Computed values

| Compound | Case | Method | Remark | Initial-state oxygen 1s core-electron binding energy minus its mean value in the film without defects [eV] | Initial-state chemical shift of the O 1s XPS binding energy from the same atom's defect-free value [eV] |
|---|---|---|---|---|---|
| low-density a-InGaZnO4 model with ρ = 5.24 g·cm⁻³ | O atom (bonded to 2 In and 1 Ga; 3.93 Å from the defect) at interstitial H (charge +1; as a hydroxyl; nearest metals In at 2.6 Å, In at 2.7 Å, In at 2.7 Å, Zn at 2.7 Å and Zn at 3.6 Å) | r2SCAN | not checked against measurements; a learned potential made the glass; without the cell's charged background, about 0.2 eV higher per unit of positive charge; with the core hole its sign may differ | -0.45 | 0.17 |